Simulation summary

formula	symmetry	theory	Drude plasma frequency [eV]	rms electron group velocity at E_F [×10⁵ m/s]	product of electrical resistivity ρ and carrier mean free path λ [×10⁻¹⁶ Ω m²]	ω_p,min [eV]	largest principal plasma frequency [eV]	ρλ along the most favorable axis [×10⁻¹⁶ Ω m²]
orthorhombic Ga2Co2Ba	Fddd, orthorhombic	r2SCAN meta-GGA	0.54	1.30	253	0.38	0.67	170
triclinic Au8CaSb3	P1, triclinic	r2SCAN meta-GGA	2.99	4.46	26.6	2.86	3.08	25.5
tetragonal MgYCa	P4/nmm, tetragonal	r2SCAN meta-GGA	2.26	2.80	31.2	0.80	2.71	21.9
Ta6GaAl	R-3	r2SCAN meta-GGA	4.25	3.44	9.94	4.24	4.25	9.86
MgNiRh	Imma	r2SCAN meta-GGA	4.59	4.19	10.7	4.04	5.22	9.29
monoclinic dimanganese nitride	C2/m, monoclinic	r2SCAN meta-GGA	2.23	2.57	28.1	1.85	2.46	20.3
tetragonal Zn3IrSr	P4/nmm, tetragonal	r2SCAN meta-GGA	3.86	5.15	17.9	3.33	4.10	16.8
orthorhombic ordered LaGe0.75Si0.25	Pmm2, orthorhombic	r2SCAN meta-GGA	2.88	4.04	24.9	1.90	3.96	13.4
tetragonal InMg4Ca5	P4/mmm, tetragonal	r2SCAN meta-GGA	4.92	6.37	13.9	4.69	5.03	13.3
tetragonal Fe6TiGe	P4/mmm, tetragonal	r2SCAN meta-GGA	3.96	3.53	14.1	3.34	4.23	12.7
FeCo4	I4/mmm	r2SCAN meta-GGA	7.38	5.46	6.62	7.20	7.47	5.98
orthorhombic NbLi2O3	Immm, orthorhombic	r2SCAN meta-GGA	3.83	4.77	16.9	1.00	5.47	9.37
hexagonal Al3Pd2Ac	P6/mmm, hexagonal	r2SCAN meta-GGA	5.42	7.11	12.8	5.06	5.58	11.7
rhombohedral VNp3Na4S8	R-3m, rhombohedral	r2SCAN meta-GGA	1.06	2.38	106	0.09	1.30	70.8
Ba2NiZn6	P-3m1	r2SCAN meta-GGA	3.98	5.15	17.1	3.55	4.71	12.6
orthorhombic Rh5NbTi6	Immm, orthorhombic	r2SCAN meta-GGA	3.67	3.61	14.0	2.92	4.61	8.84
rhombohedral AgPt2B	R-3m, rhombohedral	r2SCAN meta-GGA	4.95	7.16	16.2	4.90	5.05	15.0
Pd4Cu3Al	I4/mmm	r2SCAN meta-GGA	5.35	7.99	14.8	5.23	5.41	14.2
orthorhombic Zn4PdY	Cmcm, orthorhombic	r2SCAN meta-GGA	4.94	5.89	12.6	4.21	5.95	8.86
rhombohedral IrBa3K3O8	R-3m, rhombohedral	r2SCAN meta-GGA	1.07	1.12	51.7	0.62	1.24	40.4
Sr2Rh3ZnSb4	P-4m2	r2SCAN meta-GGA	4.17	5.97	17.7	2.48	4.80	13.6
tetragonal AlFe5Ti4	P4/mmm, tetragonal	r2SCAN meta-GGA	3.60	5.38	20.8	2.24	4.12	16.0
tetragonal Zn3WTi4	P4/mmm, tetragonal	r2SCAN meta-GGA	2.91	3.00	18.6	2.10	3.24	15.3
orthorhombic BiRh3La	Imma, orthorhombic	r2SCAN meta-GGA	3.47	4.75	20.4	3.03	3.90	17.9